Simulation summary

At the ωB97M-V//ωB97X-D3(BJ) level, dissociative electron ionisation of an isolated RuCl3(NH2) molecule giving neutral RuCl2(NH2), Cl⁺ and 2 outgoing electrons (remark: not checked against measurements) shows a reaction threshold energy from thermochemistry at 0 K of 15.56 eV.

According to r²SCAN-D4//ωB97X-D3(BJ), the loss of OH from S(OH)2 to give S(OH) in the gas phase (remark: not checked against measurements) has a bond dissociation energy (BDE) at 0 K of 3.03 eV.

At the r²SCAN+rVV10 with HSE06 band edges + a hydrogenic model with r²SCAN's band mass level, As_{O} in tetragonal SnO (remark: an unsure finite-size correction; this method missed its lab check) shows a (0/-1) charge transition level above the VBM of 0.11 eV and a (0/-1) charge transition level below the CBM of 0.16 eV.

According to DFT-r2SCAN, an In atom (bonded to 5 O; 3.81 Å from the defect) at interstitial H (charge +1; as a hydroxyl; nearest metals Zn at 2.4 Å, Ga at 2.4 Å, Ga at 2.5 Å, Ga at 2.5 Å and Zn at 2.6 Å) in amorphous In-Ga-Zn-O (In:Ga:Zn = 1:3:6) (remark: not checked against measurements; a learned potential made the glass; includes a lasting rearrangement of the glass; without the cell's charged background, about 0.2 eV higher per unit of positive charge; with the core hole its sign may differ) has an In 1s binding energy shift in the initial-state approximation, relative to the In mean in the pristine film of 0.13 eV and an initial-state In 1s core-level shift (CLS) from the same atom's binding energy in the pristine structure of -0.09 eV.

According to r²SCAN+rVV10, a vacuum-separated ZrO2 (101) slab containing 8 cation planes and constructed from the non-centrosymmetric orthorhombic structure (space group Pca2_1) (polar along c, added OH⁻/H⁺ ion pairs at 2 per 37 Å² cell, anion on the positive face and cation on the negative) (remark: not checked against measurements; it may have no barrier to the lower form; sensitive to the arrangement of H; only metastable) has a vacuum level step across the film (positive-polarization side minus negative-polarization side) of 0.24 eV and a change in ionization potential relative to the bare film (from the bulk VBM, averaged over both surfaces) of -1.23 eV.

According to transition-state theory on ωB97M(2)//PBE0-D3(BJ) with Lindemann falloff, the gas-phase reaction AlH2(acac) → AlH(CH3C(O)CHC(CH2)O) + H2 (acac: acetylacetonate) (remark: the same calculation in ωB97M-V missed its lab check on main-group rates) has a base-10 logarithm of the reaction rate constant in s⁻¹ at 300 °C in N2 at 100 Pa of -5.8.

According to DFT-HSE06, interstitial Ag in alpha-Al2O3 [R-3c] (remark: a lower state may be missing; the guest may have taken a host atom's site; a charge may not be stable; the carriers may be the host's own; this method missed its lab check) has an upper limit of the stable charge-state range of 4 e.

At the LC-ωPBE-D3(BJ)/SMD//B3LYP-D4 level, the reaction Si(OH)3(OCH2CH3) + HF → CH3CH2OH + SiF(OH)3 in aqueous solution (1 M in pure H2O, no dissociation, no explicit solvent waters) (remark: checked against only a few measurements; the continuum hydrates HF too weakly) shows a reaction free energy at 25 °C of -41.9 kJ/mol.

At the optB88-vdW//rev-vdW-DF2 level, SiI3CH2CHCH2 dissociation into CH2CHCH2 and SiI3 on the Si-terminated (011) surface of IrSi (lattice axes b < a < c) (remark: the same calculation in rev-vdW-DF2 missed its lab check) shows a reaction barrier measured from the adsorbed reactant of 0.74 eV and an energy of the activated complex relative to the reactant in the gas phase of -0.75 eV.

According to DFT-HSE06, V_O–H complex near the a-Al2O3/a-InGaZnO4 interface (6.6 Å deep in a-InGaZnO4, measured from interface 2) (remark: one site in one model; includes a wider rearrangement of the stack; the passivant doesn't stay bonded at the defect; not checked against measurements) has a binding energy relative to interstitial H 4.7 Å into amorphous InGaZnO4, bound positive, Fermi level at the amorphous InGaZnO4 conduction band edge of -0.39 eV.

According to transition-state theory on rev-vdW-DF2//r²SCAN+rVV10 (no better than guessing on published processes), the initial uptake of bis(ethylcyclopentadienyl)ruthenium after the inhibitor diethyl disulfide (100 Pa; a full layer wherever it stays) on bare Ru(0001) versus amorphous Si3N4 with 4.3 NH2 and 4.3 NH per nm² (under 10 Pa of precursor) (remark: this method missed its lab check on sticking probabilities; first steps on ideal surfaces, not a film's selectivity; one patch of a glass that a learned potential made; the slab has a lower form; this approach missed its lab check on selectivity; uptake on Ru(0001) is rough; uptake on Si3N4 is rough) has a log10 of the relative uptake rate on Ru(0001) versus Si3N4 at 150 °C of 16.1, a log10 of the relative uptake rate on Ru(0001) versus Si3N4 at 250 °C of 13.0 and a log10 of the relative uptake rate on Ru(0001) versus Si3N4 at 350 °C of 10.9.

At the DFT-r2SCAN level, an O atom (bonded to 2 In, 1 Ga and 1 Zn; 2.81 Å from the defect) at interstitial H (charge -1; as H on metal; nearest metals Ga at 1.6 Å, In at 2.9 Å, Zn at 2.9 Å, In at 3.1 Å and Zn at 3.1 Å) in amorphous InGaZnO4 with a low mass density of 4.75 g cm⁻³ (remark: such values missed their lab check; a learned potential made the glass; the structure isn't a minimum in HSE06; usually not the lowest form at this charge; includes a lasting rearrangement of the glass; the sign means little, as η is near 1) shows a C_Q(¹⁷O) of -2.75 MHz and an EFG asymmetry parameter η of 0.94.

At the DFT-HSE06 level, Au_{Mg} in MgO (minimum-energy configuration at every charge state) (remark: the spin is unsure; the supercell may bias an open shell's anisotropy; not checked against measurements) shows a slope of defect formation energy vs. (001) biaxial tensile strain, charge state +1, Fermi level at VBM of -105 meV/% and a rate of change of formation energy with axial tensile strain, stress applied along [110] only, charge +1, electron chemical potential at the valence band maximum of -50 meV/%.

At the DFT (LDA) level, Pca2₁ HfO2 with 12.5% Ti on the cation sites (fully relaxed, single Hf28Ti4O64 SQS) (remark: not checked against measurements) shows a lattice parameter a of 5.156 Å, a unit-cell edge b of 4.937 Å and a cell length c of 4.968 Å.

According to PBEsol on rescaled r²SCAN geometries, a free-standing 1.27 nm diameter [110] nanowire of Mo [Im-3m] (36 atoms per repeat) (remark: not checked against measurements) has a formation energy per atom relative to the parent bulk crystal at 0 K of 1.034 eV atom⁻¹ and an excess energy per unit nominal surface area at 0 K of 3.41 J m⁻².

According to unimolecular rate theory on CCSD(T)//PBE0-D3(BJ), gaseous CH3N(CH3)CHO (10 Pa diluted in 100 Pa N2) (remark: the same calculation in ωB97M-V missed its lab check on main-group rates; faster routes may be missing) has a log10 of the total first-order rate constant for one-step unimolecular decomposition, in s⁻¹, at 100 °C of -32.9, a log10 of the total first-order rate constant for one-step unimolecular decomposition, in s⁻¹, at 200 °C of -23.0, a log10 of the total first-order rate constant for one-step unimolecular decomposition, in s⁻¹, at 300 °C of -16.5, a log10 of the total first-order rate constant for one-step unimolecular decomposition, in s⁻¹, at 400 °C of -11.9 and a temperature at which the total single-step unimolecular decomposition rate constant reaches 0.01 s⁻¹ of 775 °C.

At the DFT-HSE06 level, Y-site Mn in bixbyite Y₂O₃ (most stable configuration of each charge state) (remark: the supercell may bias an open shell's anisotropy; not checked against measurements) shows a formation enthalpy change ΔH_f of the defect (q = +1, E_F = E_VBM) at -1.5% hydrostatic volumetric strain of -256 meV, a formation enthalpy change ΔH_f of the defect (q = +1, E_F = E_VBM) at +1.5% hydrostatic volumetric strain of 241 meV, a strain-induced change in formation energy of the defect in charge state +1 with the Fermi level at the valence band maximum, most favourable orientation, (001) biaxial strain of -2% of -317 meV, a strain-induced change in formation energy of the defect in charge state +1 with the Fermi level at the valence band maximum, most favourable orientation, (001) biaxial strain of +2% of 381 meV, a change in defect formation energy at -1% strain under uniaxial stress along [110] for charge state +1, most favorable orientation, Fermi level at the VBM of -79 meV and a change in defect formation energy at +1% strain under uniaxial stress along [110] for charge state +1, most favorable orientation, Fermi level at the VBM of 58 meV.

According to r²SCAN + a Boltzmann size-effect model, Pd2Si [P-62m] ((10-10) top surface, current in that plane and perpendicular to [0001], single crystal with fully diffuse surfaces) (remark: not checked against measurements; its bulk resistivity comes from a calculation that missed its lab check; the phonons aren't converged) has a film resistivity ρ at t = 5 nm, T = 295 K of 42.2 μΩ cm, a film resistivity ρ at t = 10 nm, T = 295 K of 33.9 μΩ cm and a film resistivity ρ at t = 20 nm, T = 295 K of 29.3 μΩ cm.

According to transition-state theory on CCSD(T)//ωB97M-V, the gas-phase reaction Se(OtBu)2 + NH3 → Se(NH2)(OtBu) + tBuOH (remark: not checked against measurements; the barrier from the reactants' complex may be much higher) has a log10 of the pseudo-first-order rate constant in s⁻¹ at 100 Pa of co-reactant and 200 °C of -15.1, a log10 of the pseudo-first-order rate constant in s⁻¹ at 100 Pa of co-reactant and 300 °C of -12.1 and a log10 of the pseudo-first-order rate constant in s⁻¹ at 100 Pa of co-reactant and 400 °C of -9.9.

At the r²SCAN with HSE06 band edges + a polaron self-interaction correction level, P_{i} in ZnSe (remark: a lower state may be missing; a charge may not be stable) shows a ZPL position for electron capture by a center of charge 0 of 0.77 eV, a d_FC (electron capture, initial charge state 0) of 0.37 eV, an average vibrational quantum for electron capture by a centre of charge 0 of 26 meV, a lower limit on the Huang–Rhys factor for electron capture by a center of charge 0 of 14.6, a configuration-coordinate crossing-point barrier for electron capture by the 0 charge state of 0.11 eV and an emission linewidth at 300 K for electron capture by the 0 charge state of 0.34 eV.

At the r²SCAN+rVV10 level, the reaction MoO2Br2 → MoO2Br2* (in which the surface's Si-N bond parts) at a full inhibitor layer of acetylacetone (enol) (bound by Hacac + NH2* → C5H7O2* + NH3; 3.4 per nm²), less one molecule per cell, on a-Si3N4 surface bearing 4.3 NH2 groups and 4.3 NH groups per nm² (lateral cell area: 1.16 nm²) (remark: not checked against measurements; an unconfirmed saddle; its edge-sharing tetrahedra may be unusually reactive; one patch of a glass that a learned potential made; the slab has a lower form) shows a saddle-point energy relative to the isolated reactants of 1.03 eV, an activation energy E_a referenced to the adsorbed state of 2.04 eV and an E_TS(inhibited) − E_TS(uninhibited), each at its best site of 1.30 eV.

At the RPBE on rescaled rev-vdW-DF2 geometries level, I in place of one Ti atom in the top plane of the Ti(0001) surface (I relaxes off the site) (remark: the same calculation in rev-vdW-DF2 missed its lab check on pure metals; magnetic, but relaxed without spin; metastable, as a structure with a displaced host atom lies lower; reference state: magnetic, but relaxed without spin) shows a segregation energy ΔE_seg referenced to a like site 4.5 Å beneath the surface (negative values favour this site) of -2.81 eV.

According to HSE06 (relaxed in HSE06), interstitial O in amorphous In-Ga oxide (In:Ga = 3:1) (at a site where it rests at charge 0 as a peroxide ion, with O bonded to In at 2.16 Å, In at 2.25 Å, In at 2.45 Å, and O bonded to Ga at 2.01 Å, In at 2.10 Å) (remark: a learned potential made the glass; not checked against measurements, and a related check on crystals missed; one site in one model; a lower form of another sort isn't counted) has a U_eff of -1.47 eV.

According to DFT-HSE06, Ta_{Al} in Al5Y3O12 garnet (lattice site of multiplicity 16 and Wyckoff letter a, bonded to 6 O, bond lengths averaging 1.92 Å) (remark: spin-orbit coupling matters here, and is left out; less sure for a partly filled d or f shell; a charge may not be stable; the carriers may be the host's own; the host's gap may be too narrow) has a (-1/-2) charge transition level above the VBM of 6.27 eV and a (-1/-2) charge transition level below the CBM of 0.03 eV.

According to DD-RSH-CAM, Na on B's site in h-BN [P63/mmc] (remark: a charge may not be stable) has an upper limit of the stable charge-state range of 1 e and a lowest thermodynamically stable charge state of -2 e.

According to r²SCAN-D4//ωB97X-D3(BJ), the gas-phase proton-transfer reaction HfI4 + CH3OH → Hf(CH3O)I3 + HI (remark: the same calculation in ωB97M-V missed its lab check on transition metals' reaction enthalpies) has a ΔH of reaction at 298 K of -27.0 kJ/mol.

According to RPBE//rev-vdW-DF2, a (1 0 2)-oriented surface of Rh2Si [No. 62] (outer planes as cut: Rh/Rh/Si/Si at depths of 0.0/0.5/0.7/0.9 Å, axes: 5.5 × 3.9 × 7.4 Å) (remark: not checked against measurements) has a surface energy (at mid-range chemical potentials) of 1.8 J m⁻².

According to vdW-DF2, TiCl4 on clean IrO2(110) (coverage 0.83 per nm², reacted: split into TiCl3 (on Ir and O) and Cl (on Ir), 1 Ti-Cl bond opened) (remark: the same calculation in r2SCAN+rVV10 missed its lab check; the thin slab distorts; other products may be lower) has an energy change on reactive adsorption of the gas-phase molecule (negative if exothermic) of -3.86 eV.

According to rev-vdW-DF2, CCH2CH2CCCH2CHC* → CCH2CH2C* + CCH2CHC* on Ir(211) (remark: this method missed its lab check) has a reaction barrier measured from the adsorbed reactant of 1.37 eV.

According to DFT (LDA), Te-doped rutile TiO2 (1 Te replacing Ti in 8 formula units) (stress-free, space group C2/m, the ideal rutile cell's axes a ≤ b) (remark: the same calculation in r2SCAN+rVV10 missed its lab check; functionals disagree on whether it's polar; undoped rutile TiO2 comes out much too soft) has a soft-mode frequency (E ∥ a) of 83 1/cm, a b-axis soft-mode frequency of 83 1/cm and a frequency of the soft mode polarized along c of 83 1/cm.

At the optB88-vdW//r²SCAN+rVV10 level, bis(tert-butylimido)bis(dimethylamido)molybdenum adsorbed on a full inhibitor layer of acetylacetone (enol) (bound by Hacac → C5H7O2* + ½ H2; 3.4 per nm²), less one molecule per cell, on clean (100)-oriented TiN surface (lateral cell area: 1.78 nm²) (remark: not checked against measurements) shows a molecular adsorption energy (negative if bound) of -1.00 eV.

At the HSE06 on r²SCAN geometries level, a Ga atom (bonded to 5 O; 2.62 Å from the defect) at interstitial H (charge -1; as a hydroxyl; nearest metals Ga at 2.5 Å, Ga at 2.6 Å, Ga at 2.6 Å, Ga at 2.6 Å and In at 2.6 Å) in amorphous In-Ga-Zn-O (In:Ga:Zn = 1:2:1) (remark: such values missed their lab check; a learned potential made the glass; metals trap two of the electrons, and in HSE06 such forms are almost never as stable as charge +1) shows a gallium-71 quadrupolar coupling C_Q of 19.8 MHz.